First-principles data

compound; symmetry; method; result
Sr2CaTeO6; P2_1/c; r2SCAN; CBM effective mass 0.55 m0
LiCuZrS3; P21/m; r2SCAN; "electron density-of-states effective mass 0.66 m0; effective density of states for electrons at T = 300 K 1.3e+19 cm^-3; energy distance from the lowest conduction band to the next 0.51 eV; effective mass (holes) 0.86 m0; valence-band density-of-states effective mass 1.3 m0; valence-band effective DOS at 300 K 3.7e+19 cm^-3"
Y4Sc3S8; C2/m; r2SCAN; "ε′(633 nm) -1.8; imaginary part of the dielectric function at 633 nm 1.5"
Zn2MnO3; Cc; r2SCAN+U; "electron effective mass m* parallel to the reciprocal axis a* 0.24 m0; electron mass parallel to the b-axis 0.24 m0; effective electron mass in the c direction 0.25 m0"